Calculated properties

H-covered Si(001)-2×1, strained by +3.0% in its plane, reaction SiCl2(g) + H* → SiHCl2* (insertion in a surface bond) at a surface Si atom, 2.51 nm² cell; r²SCAN+rVV10 (remark: not checked against measurements); energy of adsorption before reaction, with negative values for bound states: -0.70 eV; reaction energy ΔE, separated reactants → product: -2.05 eV
otherwise H-covered Ge(110), reaction H2Se(g) → SeH* + H* (dissociative adsorption) at two bonded surface atoms (bare Ge and bare Ge), 1.36 nm² cell; r²SCAN+rVV10 (remark: not checked against measurements); energy of adsorption before reaction, with negative values for bound states: -0.73 eV; reaction energy ΔE, separated reactants → product: -2.05 eV
α-cristobalite SiO2(101) surface with a single-silanol density of 4.9 nm⁻², reaction O-Hf(NEtMe)3* + MeOH → O-Hf(NEtMe)2(OMe)* + HNEtMe (co-reactant's ligand exchange; following O-H* + Hf(NEtMe)4 → O-Hf(NEtMe)3* + HNEtMe; the grafted Hf is bonded to one O and one OH of the surface), periodic surface cell, 1.63 nm²; HSE06-D3(BJ)//r²SCAN+rVV10 (remark: not checked against measurements); energy of adsorption before reaction, with negative values for bound states: -0.82 eV; reaction energy from separated reactants to separated products: -0.36 eV; best-site reaction energy including product desorption, from separated reactants to separated products (best of the sites found): -0.73 eV; energy change from separated reactants to products still adsorbed on the surface: -0.96 eV; desorption energy E_des (gaseous product): 0.60 eV
clean Si(001)-(2×1) surface, reaction SiHCl3(g) → SiCl3* + H* (dissociative adsorption) at the two atoms of one dimer (bare Ge and bare Ge), periodic surface cell, 2.36 nm²; HSE06-D3(BJ)//r²SCAN+rVV10 (remark: not checked against measurements); energy of adsorption before reaction, with negative values for bound states: -0.62 eV; reaction energy ΔE, separated reactants → product: -2.03 eV
H/GaN(0001), reaction NH2(g) + H* → NH3(g) (abstraction by a radical) at a surface Ga atom, 3/4 ML H, 1.05 nm² supercell; r²SCAN+rVV10 (remark: not checked against measurements); energy of adsorption before reaction, with negative values for bound states: -1.78 eV; reaction energy from separated reactants to separated products: -1.24 eV; energy change from separated reactants to products still adsorbed on the surface: -3.21 eV; desorption energy E_des (gaseous product): 1.97 eV
stepped 4H-SiC(000-1) surface with bilayer steps, H-terminated except at the reaction site, reaction GeH4(g) → GeH3* + H* (dissociative adsorption; GeH3 goes to the C atom and H to the Si atom) at an atom of a step's edge and the lower terrace's nearest (bare Si and bare C), periodic surface cell, 2.62 nm²; r²SCAN+rVV10 (remark: not checked against measurements); energy of adsorption before reaction, with negative values for bound states: -0.24 eV; reaction energy ΔE, separated reactants → product: -2.63 eV; energy change from the separated reactants to the product, at the best site located: -3.56 eV
otherwise H-covered Si(001)-2×1, with one Sb atom in the nearest like top site that isn't bonded to the site, reaction Si2H6(g) → SiH3* + SiH3* (dissociative adsorption) at the two atoms of one dimer (bare Si and bare Si), no H on Sb, 2.36 nm² cell; r²SCAN+rVV10 (remark: not checked against measurements); energy of adsorption before reaction, with negative values for bound states: -0.49 eV; reaction energy ΔE, separated reactants → product: -2.70 eV
bare (10-10) surface of β-Si3N4, etch step HCl(g) → Cl (on 1 Si) + H (on 1 N) (HCl splitting its H-Cl bond, starting over Si and N), supercell cross-section 1.32 nm²; rev-vdW-DF2//r²SCAN+rVV10 (remark: not checked against measurements); energy change on adsorption of the intact reactant (negative if bound): -0.63 eV